According to r²SCAN, cubic NaAg3HfTe4 (No. 215) has a hole mass (harmonic mean over directions) of 0.507 m_e, a shear modulus (Hill average) of 7.39 GPa, a Young's modulus (Hill average) of 20.43 GPa, an elastic constant C11 of 42.96 GPa and an elastic constant C12 of 22.14 GPa. At the mBJ level, orthorhombic ordered Zn0.5Cd0.5S0.5Se0.25Te0.25 (No. 38) shows a hole mass (harmonic mean over directions) of 0.437 m_e.